ordered AlAs0.75Sb0.25 [P3m1, No. 156] was studied in GGA-PBEsol, where its formation energy equals -0.32 eV per atom.
C4BiSbO6 [Cm, No. 8] was studied in OFR2 (remark: doubtful: it includes the strain energy of another functional's geometry), where its formation energy equals -0.82 eV per atom.
Ta3NbRu4 [Imm2] was studied in PET-OMAD-S (machine-learned potential), where its formation energy equals -0.28 eV per atom.
ordered InAs0.25Sb0.75 [P-4m2, No. 115] was studied in GGA-PBEsol, where its formation energy equals -0.09 eV per atom.
Within r2SCAN meta-GGA, Zr4TiNbN6 [P3m1, No. 156] is found to have a formation energy of -1.79 eV per atom.
AlAgCu2 [P4mm, No. 99] was studied in MACE-MPA-0 (machine-learned potential), where its formation energy equals -0.07 eV per atom.
Within SevenNet-l3i5 (machine-learned potential), Sr2Ir3Ge [R-3m, No. 166] is found to have a formation energy of -0.37 eV per atom.
CaIrO3-type magnesium metasilicate was studied in LAK (remark: doubtful: it includes the strain energy of another functional's geometry), where its formation energy equals -2.81 eV per atom. In the lab, MgSiO3 (enstatite, Pbca) shows a formation enthalpy of -1550 kJ/mol (298 K).
Within RPA@r²SCAN, BaAuSn [P-6m2, No. 187] (remark: doubtful: it includes the strain energy of another functional's geometry) is found to have a formation energy of -0.73 eV per atom.
Al3As2Bi [Imm2, No. 44] was studied in r2SCAN meta-GGA, where its formation energy equals -0.38 eV per atom.
Na2Pt [Fm-3m, No. 225] was studied in DFT-LDA, where its formation energy equals 0.20 eV per atom.
Ta2CO [P4/mmm] was studied in r2SCAN meta-GGA, where its formation energy equals -0.91 eV per atom.